DFT results

Formula  Space group  Case  observed  Method  Remark  Result
PbSi2C2Sn  P3m1, #156  -3.6% uniaxial strain along [0001]  -  rev-vdW-DF2  doubtful  strain energy per atom 7.808 meV atom⁻¹
cubic WO3  -  -  WO3 (γ, monoclinic I): band gap 2.6 eV (298 K)  DFT (PBE)  -  calculated band gap 0.63 eV
B2 AuCd  -  -  -  r2SCAN meta-GGA  -  DOS near E_F (about ±0.2 eV) 0.233 states/eV per atom; mean carrier speed at the Fermi energy 15.79 10⁵ m/s
Hf2TiSiO8  I-4m2, #119  -2.4% uniaxial strain along [110]  -  HSE03  -  calculated band gap 5.25 eV